tetragonal NbAs(103) on a cubic Mg2Sn(111) substrate, lattice match 2; r²SCAN+rVV10 with HSE06 band edges (remark: this method failed a lab check: a barrier's change between two metals on one substrate); electron barrier 0.129 eV; hole barrier -0.0875 eV
cubic CrN(100)/rhombohedral KYS2(10-14) stack; r²SCAN+rVV10; work of separation 0.679 J/m²; shortest distance across 2.53 Å; interface dipole 0.577 eV
tetragonal Nb3Si2(100)/cubic Cu(110) stack, lattice match 2; r²SCAN+rVV10; work of separation 3.65 J/m²; shortest distance across 2.37 Å; contact potential -1.09 eV
cubic GaSb(110)/cubic BaSe(100) stack; r²SCAN+rVV10 with HSE06 band edges; valence offset (film less substrate) 1.35 eV; conduction offset (film less substrate) -0.706 eV
trigonal Ho2O2Se(0001)/rhombohedral Bi2Se3(0001) stack; r²SCAN+rVV10; work of separation 0.304 J/m²; shortest distance across 2.98 Å; interface dipole -0.146 eV
F-43m SiC(110) on Fm-3m NaBr(100); r²SCAN+rVV10 with HSE06 band edges; valence offset (film less substrate) 1.41 eV; conduction offset (film less substrate) -1.70 eV
tetragonal BaMoO4(112)/cubic FeS2(100) stack, lattice match 2; r²SCAN+rVV10; work of separation 0.781 J/m²; shortest distance across 1.96 Å; interface dipole -0.602 eV
tetragonal BaSe3(001)/rhombohedral NaHF2(01-12) stack; r²SCAN+rVV10 with HSE06 band edges; valence offset (film less substrate) 3.45 eV; conduction offset (film less substrate) -4.10 eV
cubic LaCd(110)/cubic LiZnN(110) stack; r²SCAN+rVV10; shortest distance across 2.27 Å; interface dipole 0.562 eV
Pnma Ca3SiO(100) on P31c Si3N4(10-10); r²SCAN+rVV10 with HSE06 band edges; valence offset (film less substrate) 2.61 eV; conduction offset (film less substrate) -2.98 eV
R-3m Bi2Se3(0001) on Fm-3m LiI(100), fit 2; r²SCAN+rVV10 with HSE06 band edges; valence offset (film less substrate) 0.429 eV; conduction offset (film less substrate) -4.31 eV
monoclinic YTaO4(001)/orthorhombic AlGaN2(100) [wurtzite (11-20)] stack; r²SCAN+rVV10; work of separation 3.20 J/m²; shortest distance across 1.78 Å; interface dipole 0.663 eV
tetragonal B2AsP (I-42d, #122); r²SCAN+rVV10; energy of formation -0.30 eV per atom
amorphous AlGaO3/GaN interface; dielectric-dependent PBE0 (remark: a learned potential made the glass); computed insulator gap 5.83 eV
orthorhombic La3AlO6 (Cmc2_1, #36); r²SCAN+rVV10; work of adhesion to Ag(111) by r2SCAN+rVV10 0.72 J/m²; energy of the interface with Ag(111) by r2SCAN+rVV10 1.52 J/m²; wetting ratio with Ag(111) by r2SCAN+rVV10 0.30
P213 CoSi(111) on P63/mmc K3Bi(0001); r²SCAN+rVV10; shortest distance across 2.66 Å; interface dipole 3.45 eV